Calculated properties

NaZnHP2O7 (No. 2) by DFT (r2SCAN) -> bulk modulus 66 GPa
Bi2Ti3(PO4)6 (No. 146) by DFT (r2SCAN) -> bulk modulus 60 GPa
Sr4Cu3Ag (Pmm2) by DFT (r2SCAN) -> bulk modulus 29 GPa
GeSi2Se6 (No. 15) by r2SCAN+rVV10 -> bulk modulus 27 GPa
CaSc2Ga3 (P4/mmm) by DFT (r2SCAN) -> bulk modulus 65 GPa
ScMgZn4 (No. 191) by DFT (r2SCAN) -> bulk modulus 72 GPa
LaRh2GeSb (P4/nmm) by DFT (r2SCAN) -> bulk modulus 132 GPa
LaRhSe (No. 156) by DFT (r2SCAN) -> bulk modulus 108 GPa
Sr3Mg4Si4 (No. 71) by DFT (r2SCAN) -> bulk modulus 51 GPa
V3W2 (No. 12) by DFT (r2SCAN) -> bulk modulus 242 GPa
NbCoRhZn (F-43m) by DFT (r2SCAN) -> bulk modulus 200 GPa
Pd8Al2Si (C2/m) by DFT (r2SCAN) -> bulk modulus 163 GPa